Calculated properties

crystal  symmetry  case  functional  remark  result
SrMgZn2F8  Cmmm  (100) face, 10.1 Å film  WC  doubtful: it includes the strain energy of another functional's geometry  E_surf 0.65 J/m²
SbSeCl  R-3m  2D form, 5 layers  HSE06+D3  -  CBM effective mass 0.19 m₀
Hf6Ta4Ga5Ge  C2/m  close pair  GGA-PBEsol  -  density of electronic states g(E) within roughly 0.4 eV on either side of the Fermi level 0.462 states/eV per atom; pair interaction energy E_int (negative values indicate attraction) 0.028 eV
Nb2C  Pnma  (010) surface, 7.7 Å film  r2SCAN+SOC  -  vacuum work function 3.28 eV
Rb2CdSnTe4  I-42m  -  GGA-PBEsol  -  lowest Γ-point phonon frequency excluding acoustic modes (imaginary reported as negative) 36.12 cm-1
Nb2RuAl3  P63/mmc  -  MACE-MPA-0 (machine-learned potential)  -  formation energy -0.48 eV atom⁻¹
YbCuAl2  C2/m  neutral aluminum vacancy defect, 36-atom cell  r²SCAN  -  density of electronic states g(E) within roughly 0.4 eV on either side of the Fermi level 0.376 states/eV per atom
Sc4Ge2O  I4/mmm  -  GGA-PBEsol  -  lowest Γ-point phonon frequency excluding acoustic modes (imaginary reported as negative) 110.2 cm-1
Al4N2PAs  P3m1  (11-20) surface, 3.5 Å film  r²SCAN  -  EA 2.93 eV
Ti4GeC2P  P-6m2  neutral interstitial germanium, 32-atom cell, from the pure elements  HSE06  doubtful: it includes the strain energy of another functional's geometry  formation enthalpy 2.99 eV
Na2ZrTeO6  R-3  tantalum incorporated on the zirconium sublattice, 1 in 4  r²SCAN  -  lattice parameter a 5.519 Å; c lattice constant 13.62 Å; mean distance between the dopant and its 6 nearest neighbours 1.998 Å; change in cell volume per atom 0.014 %
La4HfZrRu2As4O4  I-42m  -  vdW-DF  doubtful: it includes the strain energy of another functional's geometry  formation energy -2.07 eV atom⁻¹
MgZrPtPd  F-43m  -  r²SCAN  -  lattice parameter a 6.511 Å; density 10.04 g/cm³; average nearest-neighbor distance ⟨dNN⟩ 2.819 Å; closest atom–atom distance 2.819 Å
SrAs  Immm  (100) surface, 13.7 Å film  r²SCAN  -  EA 2.64 eV
Sr3V2O8  R-3m  Lu substituting for Sr (10-fold site), 1 in 6  GGA-PBEsol  -  ΔE_sub 1.10 eV
VAgAl2  P4/mmm  (110) face, 3.9 Å film  r2SCAN+D3(BJ)-ATM  -  density of electronic states g(E) within roughly 0.2 eV on either side of the Fermi level 0.305 states/eV per atom
SnGe5Si5C  Cm  -  r²SCAN  -  mean nearest-neighbour (NN) separation for tin 2.512 Å; mean nearest-neighbour (NN) separation for germanium 2.226 Å
AuAg4  -  (10-11) slab, about 10 Å thick ({733} on the underlying cubic axes)  HSE06  -  calculated VBM–CBM gap 0.00 eV
HfCo6Si6  P6/mmm  (10-11) surface, 3.7 Å film  HSE06  doubtful: it includes the strain energy of another functional's geometry  E_surf 2.28 J/m²
SrRhAuGa2  P4/nmm  (110) face, 8.7 Å film  r²SCAN  -  E_surf 1.11 J/m²
PuRu2  Fd-3m  neutral Pu vacancy, 24-atom cell  GGA-PBEsol  -  mean radial displacement of the defect's first coordination shell (positive outward) -0.069 Å; maximum host-atom displacement Δr_max 0.122 Å
AgSn5Sb4  I4/mmm  (100) face, 9.0 Å film  HSE06  -  density of electronic states g(E) within roughly 0.2 eV on either side of the Fermi level 0.459 states/eV per atom
YMnSiN  -  (100) film, about 7 Å thick (on the ordered crystal's own axes), with Ni for the outermost Mn  GGA-PBEsol  -  density of electronic states g(E) within roughly 0.2 eV on either side of the Fermi level 0.381 states/eV per atom; spin polarisation in the vicinity of the Fermi level 15.78 %; largest local magnetic moment (spin contribution) 1.425 μB
CaIrO3-type magnesium metagermanate  -  tantalum incorporated on the magnesium sublattice, 1 in 6  LDA  doubtful  total spin magnetic moment of the cell 0.338 μB; largest local magnetic moment (spin contribution) 0.114 μB